Calculated properties

Mg₂LaPt₂ in #139 by HSE03 => atomic volume 21.2 Å3/atom
RuNO₂F₆ in #65, at 4.5 GPa by HSE06+D3(BJ) => theoretical bandgap 3.52 eV
Pd₂AuZn₃ in #123 by HSE06 => atomic volume 14.8 Å3/atom
TiRuNi₂ in #123 by r²SCAN => D(E) averaged from about 0.2 eV below to about 0.2 eV above E_F 1.100 states/eV per atom, mean Fermi speed 2.504 10⁵ m/s, ħω_p (directional average) 4.536 eV, Drude ħω_p (ab-plane component) 4.254 eV, c-axis Drude plasma frequency 5.053 eV, directionally averaged resistivity–mean free path product 8.374 10⁻¹⁶ Ω m²